First-principles data

Compound	Space group	Case	Method	Remark	Result
Ba2ZnAl	Imm2	-0.75% equibiaxial strain in (100)	DFT (r2SCAN)	doubtful: the k-mesh, or the interpolation on it, may be too coarse	density of states within about 0.2 eV of the Fermi level 0.734 states/eV per atom; mean Fermi velocity 3.829 10⁵ m/s; energy relative to the unstrained cell 0.763 meV/atom
TiCo	Pm-3m	under biaxial strain of +2% in the (110) plane, other dimensions fixed	DFT-PBEsol	-	density of states within about 0.2 eV of the Fermi level 1.117 states/eV per atom; mean Fermi velocity 3.140 10⁵ m/s; spin polarisation near the Fermi level 16.85 %; largest spin moment on one atom 0.833 μB; energy relative to the unstrained cell 12.67 meV/atom; mean in-plane stress, positive in tension 7.531 GPa